Simulation summary

PBE+U gives monoclinic MgFeF₅ [No. 15] a volume of 12.8 Å³/atom.

GGA-PBE gives tetragonal CuMnSb [No. 119] (+2% (001) biaxial strain) a lattice constant a of 4.407 Å, a lattice constant c of 5.924 Å, a density of 6.934 g/cm³, a mean distance to the nearest neighbour of 2.655 Å, a shortest distance from Sb to its first shell of neighbours of 2.655 Å and a longest distance from Sb to its first shell of neighbours of 2.655 Å.

r²SCAN predicts that Mg5ZnSe6 [P4/mmm] has a lowest optical phonon at the zone centre (negative if imaginary) of -53.00 cm⁻¹.

RPBE gives Rb3BiSbCl9 [P3m1] a calculated band gap of 2.79 eV.

PBE+D3(BJ) gives CsCl-type lithium bromide an energy relative to the rocksalt structure of 268.1 meV/atom.

GGA-PBEsol gives rhombohedral TaZrCN [No. 160] (cell parameters taken from TaNbCN) a density of states within about 0.2 eV of the Fermi level of 0.281 states/eV per atom and a mean Fermi velocity of 8.032 10⁵ m/s.

LDA predicts that orthorhombic MgCdZn₂O₄ [No. 25] (-3% (100) biaxial strain) (remark: doubtful) has a mean electronic relative permittivity of 5.158 and a long-wavelength refractive index (mean over directions) of 2.271.

GGA-PBEsol predicts that tetragonal CoNiSi₄ [No. 123] (-3% (001) biaxial strain) has a strain normal to the (001) plane of 3.923 %.